monoclinic hafnium oxide (P2$_{1}$/c), magnesium–titanium complex (Mg$_{Hf}$–Ti$_{Hf}$), charge -1, spin 1/2, about C1 symmetry, nucleus: O with 1 Mg at 2.16 Å and 2 Hf at 2.17 to 2.23 Å, with the most spin
functional: HSE06
remark: this charge is never the stable one
net p spin on the atom (in its PAW sphere): 0.676 electrons